Simulation summary

When V₂MoO₇ (P-1) is calculated with r²SCAN+U, the B0 is 159 GPa.
When Ti₂WZn (Fm-3m) is calculated with r²SCAN, the B0 is 163 GPa.